Calculated properties

Calculations on pseudomorphic Pt on Ir(111) (3 monolayers) with r2SCAN+rVV10 yield a surface work function of 5.91 eV, a shortest distance between the first layer and substrate Ir atoms of 2.75 Å, an average Bader charge of the first-layer atoms of -0.04 e, an absolute Hirshfeld spin moment per atom of the top layer of 0.00 μ_B and a d-band center (εd) of the topmost layer relative to EF of -2.39 eV.
With LAK on r2SCAN geometries, we obtain for a Ga atom (bonded to 5 O; 3.46 Å from the defect) at interstitial H (charge -1; as H on metal; nearest metals Ga at 1.6 Å, Zn at 1.8 Å, Ga at 3.0 Å, Ga at 3.3 Å and Zn at 3.4 Å) in amorphous In-Ga-Zn oxide (In:Ga:Zn = 1:3:2) (remark: such values missed their lab check; a learned potential made the glass; usually not the lowest form at this charge; the sign means little, as η is near 1) a ⁷¹Ga quadrupole coupling C_Q (eQV_zz/h) of -13.3 MHz.
Calculations on polar orthorhombic (Pca21) HfO2 ((011) film at +3% biaxial strain, single domain, axis 1 the long one and 3 along the polarization as counted from fluorite) with DFT (LDA) (remark: not checked against measurements) yield a piezoelectric tensor component e33 of -1.81 C/m², a piezoelectric tensor component e31 of -2.98 C/m², a piezoelectric tensor component e32 of -1.88 C/m², a piezoelectric tensor component e15 of -0.56 C/m² and a piezoelectric tensor component e24 of 0.62 C/m².
With transition-state theory on ωB97M-V//r2SCAN+rVV10, we obtain for (cyclopentadienyl)tris(dimethylamido)hafnium adsorbed on a full inhibitor layer of 1,3-dimethylimidazol-2-ylidene (bound by IMe + H* → C5H9N2*; 0.7 per nm²) on amorphous SiO₂ with 4.1 OH/nm² (1.45 nm² periodic slab model) (remark: not checked against measurements; one patch of a glass that a learned potential made; the slab has a lower form; with estimated vibrations) a lg(k_des/s⁻¹), molecular desorption, T = 150 °C of 10.9 and a lg(k_des/s⁻¹), molecular desorption, T = 250 °C of 12.8.
With r2SCAN+rVV10, we obtain for one Kr atom in AlN (amorphous) (at the limiting aperture of a single model cell, centered 0.98 Å from the closest atom of the undeformed glass, with a nearest contact of 2.46 Å from diffusant Kr to network Al) (remark: not checked against measurements; a learned potential made the glass; bonds of the glass change; a lower path may be missing) an activation energy for permeation, from the gas phase to the top of the easiest path through the glass of 9.24 eV, a percolation barrier for diffusion through the glass, measured from the deepest site of 5.59 eV and a change in the permeation barrier due to zero-point motion of 0.02 eV.
Calculations on the Ru-B pair (Ru on Cu's site and interstitial B) in Cu (Fm-3m) (108-site supercell, 1.91 Å apart, sharing 4 host neighbours, B beside 5 Cu) with DFT-r2SCAN yield a V_rel(pair) − ΣV_rel(isolated defects) of 0.7 Å^3, a greatest distance moved by a host atom of 0.18 Å, a net Bader charge of ruthenium of -0.33 e, a closest Ru-Cu contact of 2.52 Å, a displacement of Ru from the ideal lattice site of 0.11 Å and a net Bader charge of boron of -0.09 e.
Calculations on a surface Zr atom (bonded to 7 O; 1.2 Å below the surface's top heavy atom; one of 3 alike) of hydroxylated monoclinic ZrO2(-111), with 4.5 bridging OH per nm² with r2SCAN ΔSCF on r2SCAN+rVV10 geometries (remark: its lab check passed, but had no case like this; less sure for a transition metal in a compound) yield a zirconium 3d5/2 core-electron binding energy shift (ΔCEBE) from the same level in the substrate of 0.45 eV, a Zr 3d5/2 BE shift from the substrate line (initial-state part only) of 0.38 eV and a final-state relaxation term in BE(Zr 3d5/2) − BE(substrate Zr 3d5/2) of 0.07 eV.
Calculations on the decomposition of chemisorbed or physisorbed AlH(CH₂CHCH₂) to surface-bound Al(CH₂CHCH₂) and H on Al/Ni-terminated NiAl(110) with RPBE//rev-vdW-DF2 (remark: this method puts whole depositions too far uphill) yield a reaction energy with each species adsorbed separately of -0.11 eV.
With HSE06 (partly with r2SCAN force constants) + T-matrix and Boltzmann transport, we obtain for a substitutional antimony atom in Si (silicon) (charge state +1, free-carrier scattering neglected, defect concentration 1 × 10²⁰ cm⁻³) (remark: the same calculation in r2SCAN missed its lab check on dopants that give free carriers) a LTC at 300 K with the defect modelled solely by its mass difference ΔM of 79.0 W m⁻¹ K⁻¹ and a lattice thermal conductivity at 300 K with defect scattering from force-constant changes only of 161 W m⁻¹ K⁻¹.
Calculations on anatase-type TiO₂ doped with 1 Ti-site Lu and 1 O-site F per 8 formula units (lowest arrangement found, stress-free, space group Cmm2, the ideal anatase cell's axes a ≤ b) with DFT (LDA) (remark: the same calculation in PBEsol on the r2SCAN+rVV10 structure missed its lab check) yield an optical dielectric constant ε_opt (E ∥ a) of 5.82, an ε^∞_bb of 6.26 and a cc component of the high-frequency dielectric tensor ε∞ of 5.67.
With harmonic transition-state theory on RPBE//rev-vdW-DF2, we obtain for the reaction CH3OH* → CH2OH* + H* on Ru(0001) precovered with 1.9 (EtCp) per nm² (1.59 nm² cell) a lg(k_fwd/s⁻¹) at 200 °C of -0.7, a lg(k_fwd/s⁻¹) at 300 °C of 1.4, a lg(k_fwd/s⁻¹) at 400 °C of 2.8 and a log10 of the backward rate constant in site⁻¹ s⁻¹ at 300 °C and unit coverages of 5.1.
With DD-PBE0, we obtain for substitutional N at the O site in a-InGaZnO with In:Ga:Zn = 2:1:2 (original O-site coordination: 1 Zn + 2 In at 1.98, 2.08 and 2.09 Å, respectively) (remark: a learned potential made the glass; not checked against measurements, and a related check on crystals missed; one site in one model) a (+/-) thermodynamic transition level below the conduction band edge of 1.08 eV and a (+/-) thermodynamic transition level above the valence band edge of 1.99 eV.
Calculations on the aqueous acid–base equilibrium C₁₀H₉N₂⁺ ⇌ H⁺ + C₁₀H₈N₂ (ligand, in any protonation state: 2,2′-bipyridine) with PBE0-D3(BJ)/SMD//B3LYP-D4 with 12 explicit outer waters (remark: the method's mean absolute error on like measurements is 1.6 log units; a structure keeps a stray imaginary mode) yield a pK_a at 25 °C of 3.6.
Calculations on wz-ZnO:Mg (50 at.% of cations) with Mg in unbroken [0001] columns (σ = 0, Zn₂₄Mg₂₄O₄₈ supercell) with r2SCAN+rVV10 yield a mass density of 4.311 g/cc, an effective polar phonon wavenumber perpendicular to c of 464 cm⁻¹ and an effective IR-active phonon frequency for E ∥ c of 422 cm⁻¹.
With r2SCAN+rVV10, we obtain for a surface Si atom (bonded to 2 Si and 3 Ti, and to O of the adsorbate; 0.1 Å above the adsorbate-free surface's top heavy atom) beside adsorbed atomic O on TiSi₂(001) (Strukturbericht C54, clean surface) (surface coverage 0.64 nm⁻²) (remark: the thin slab distorts; the surface is metastable, as it has a lower form) a d_min(Si–Si) of 2.51 Å, a largest bond length d(Si–Si) of 2.53 Å, a minimum Si–Ti bond length of 2.65 Å, a largest bond length d(Si–Ti) of 2.85 Å and a Si(surface)-O(adsorbate) bond distance of 1.67 Å.
With DFT-HSE06, we obtain for an indium-site vacancy in bixbyite indium(III) oxide (Ia3̄) (charge 0, spin 1/2, on the In site with 6 O at a mean 2.19 Å, about C2 symmetry, nucleus: In with 5 O at 2.05 to 2.21 Å, 3.16 Å from the atom with the most spin, mean of 2 alike) (remark: the isotropic part lacks core polarization) a principal ¹¹⁵In hyperfine coupling constant of smallest magnitude of -6.48 MHz, an A(¹¹⁵In) principal value (second largest in magnitude) of -7.46 MHz and a largest-magnitude principal value of the ¹¹⁵In hyperfine tensor of -7.63 MHz.
With RPBE//r2SCAN+rVV10, we obtain for the reaction N-H* + WF6 → N-WF5* + HF (first ligand exchange) on β-Si₃N₄(0001) surface with 6.0 NH₂/nm² and 6.0 NH/nm² (1.50 nm² simulation cell) (remark: not checked against measurements; other bonds change too) a precursor-state adsorption energy before reaction (negative = bound) of 0.32 eV, a reaction energy ΔE, separated reactants → separated products of -0.04 eV, a reaction energy ΔE, separated reactants → adsorbed products (before desorption) of 0.49 eV and an E_des (product) of -0.53 eV.
Calculations on substitutional hafnium on the gallium site in GaP (gallium(III) phosphide) (charge state +1, free-carrier scattering neglected) with PBEsol (partly with r2SCAN force constants) + T-matrix and Boltzmann transport (remark: the same calculation in r2SCAN missed its lab check on dopants that give free carriers; the defect's scattering is probably a little low; from a small supercell, whose images affect the defect strongly) yield a defect concentration for a 10% reduction in lattice thermal conductivity at 300 K of 7.3e+17 cm^-3 and a defect concentration for a 50% reduction in lattice thermal conductivity at 300 K of 1.9e+19 cm^-3.
Calculations on a substitutional iron atom in diamond (carbon) (charge-neutral) with DFT-HSE06 (remark: from a small supercell, whose images affect the defect strongly) yield an interatomic separation r(Fe-C) for the 4 C atoms closest to Fe of 1.73 Å and a spring constant along the Fe–C axis for each of the 4 nearest C atoms of 29.7 eV/Å².
With r2SCAN+rVV10, we obtain for monoclinic Hf₀.₅Zr₀.₅O₂, space group P21/c, doped with strontium (9.38% of cation sites) and containing 4.69% compensating oxygen vacancies (relaxed lattice parameters and positions (zero stress), one Zr₁₅Hf₁₄Sr₃O₆₁ SQS, no configurational averaging) (remark: not checked against measurements) a mean electronic dielectric constant of 4.58.
With DD-RSH-CAM, we obtain for substitutional lanthanum on the tungsten site in 2H-tungsten diselenide (P6₃/mmc) (remark: not converged with the cell's size; less sure for a partly filled d or f shell; a charge may not be stable; this method missed its lab check) a (2-/3-) thermodynamic transition level above the valence band edge of 1.34 eV and a (2-/3-) thermodynamic transition level below the conduction band edge of 0.17 eV.
Calculations on the reaction [C5H7O2]* + Hf(NMe2)4 → NMe2* + [C5H7O2]Hf(NMe2)3* (Hf(NMe2)4 = tetrakis(dimethylamido)hafnium) at a full inhibitor layer of acetylacetone (enol) (bound by Hacac + OH* → C5H7O2* + H2O; 2.0 per nm²), less one molecule per cell, on amorphous TiO2 with 4.1 OH per nm² (1.46 nm² cell) with HSE06-D3(BJ)//r2SCAN+rVV10 (remark: not checked against measurements; one patch of a glass that a learned potential made) yield a reaction energy from the separated reactants to the adsorbed products of -1.41 eV.
Calculations on the aqueous cleavage of the Ga-P bond of Ga(OH)2(H2O)-PH2 (a cluster model of GaP) by HF (2 further explicit waters, etchant at 1 mol/L, a path on which the metal first binds the new group) with r2SCAN-D4/SMD//B3LYP-D4 (remark: this method missed its lab check; includes the metal's uptake of water; the metal may hold too few waters) yield a complexation free energy at 25 °C (reactant complex minus separated reactants) of -20.7 kJ/mol, a Gibbs energy of the first transition state relative to the separated reactants (Ga-F forms, Ga-O breaks and 2 H transfers, 25 °C) of 13.5 kJ/mol, a free-energy difference at 25 °C (first intermediate, with the bond intact and a non-water entering group attached to the metal, minus separated reactants) of -33.9 kJ/mol, a relative free energy of the second transition structure (H transfer) at 25 °C, with the sum of the isolated reactants set to zero of 20.0 kJ/mol, a ΔG of the second intermediate vs. separated reactants (bond intact, new ligand other than H2O on the metal, 25 °C) of -19.1 kJ/mol and a Gibbs free energy change from the separated reactants to the product complex at 25 °C of -32.9 kJ/mol.
Calculations on Nb₄V₂Si₅ (Ibam) (after r2SCAN structural relaxation, unit cell with c < a < b) with r2SCAN+SOC + Boltzmann transport with a constant mean free path (remark: not checked against measurements) yield a transverse ordinary magnetoresistance Δρ/ρ0 (three-axis mean, B × mean free path = 100 T·nm) of 4.8 %, a transverse ordinary magnetoresistance Δρ/ρ0 (three-axis mean, B × mean free path = 1000 T·nm) of 98 %, a longitudinal orbital MR (three-axis average, field × mean free path = 100 T nm) of 2.2 % and a longitudinal orbital MR (three-axis average, field × mean free path = 1000 T nm) of 27 %.